| compound | symmetry | system | theory | remark | result |
|---|---|---|---|---|---|
| InAl7N8 | #6 | P_N (site 2 of 8), site fraction 1/16 | PBEsol | - | calculated maximum gap around the Fermi energy 1.855 eV; calculated energy separation between the highest filled and lowest empty states 1.855 eV |
| Sb6STe8 | #8 | 2D sheet, layer number N = 1 | r²SCAN+rVV10 | doubtful | electron affinity 4.37 eV |
| Ti3NTe | #63 | Va_Ti[0] (site 1 of 2), cell size N_atoms = 30 | HSE06 | - | mean density of states in a window of roughly ±0.4 eV centred on EF 0.512 states/eV per atom |
| HfZrS2Se2 | C2/m | - | rVV10 | - | harmonic average of the effective mass of holes over crystal directions 0.567 mₑ |
| BaFe2Se4(100) | #87 | film thickness 3.8 Å | MVS | - | mean density of states in a window of roughly ±0.2 eV centred on EF 0.853 states/eV per atom; spin polarisation near the Fermi level 59.40 %; highest spin magnetic moment among all atomic sites 3.407 Bohr magnetons |
| BaY2Se3 | C2/m | - | PBEsol | - | volume 26.2 A^3/atom |
| La3AgAu | Cmcm | - | MACE-MPA-0 (machine-learned potential) | - | compression modulus 42 GPa |
| MnFeNiGa | #216 | - | r2SCAN | doubtful: it includes the strain energy of another functional's geometry | enthalpy of formation -0.16 eV atom⁻¹ |